Calculated properties

r2SCAN run on indium zinc oxide (amorphous, 1 In per 3 Zn), O atom (bonded to 2 In and 2 Zn; to 3 In and 2 Zn without the defect; 2.79 Å from the defect) at an O vacancy with one H 3.4 Å away (charge -1; as H on metal; the missing O was bonded to 3 In and 1 Zn; the metals nearest to the vacant site are In at 1.7 Å, Zn at 2.0 Å, Zn at 2.2 Å, Zn at 2.7 Å and Zn at 3.0 Å) (remark: such values missed their lab check; a learned potential made the glass; it may ionize in a larger cell; metals trap two of the electrons, and in HSE06 such forms are almost never as stable as charge +1) finished: oxygen-17 quadrupolar coupling C_Q = 2.88 MHz, EFG tensor asymmetry = 0.64
HSE06-D3(BJ)//r2SCAN+rVV10 run on α-cristobalite SiO2(101) with 4.9 single Si-OH groups per nm², reaction O-Mg(C5H5)* + O3 → O-Mg(C5H5O3)* (oxidant's insertion; following O-H* + MgCp2 → O-Mg(C5H5)* + CpH; the grafted Mg is bonded to one O and one OH of the surface), surface cell area 1.63 nm² (remark: not checked against measurements; a barrierless path may exist; a higher saddle may lie on the way; a spin crossing wasn't calculated; one determinant describes ozone poorly; other bonds change too; the saddle covers only part of the step; the saddle may be that of another motion) finished: activation energy from the start of the reaction path = 0.32 eV, relative energy of the transition state (zero = separated reactants) = -1.88 eV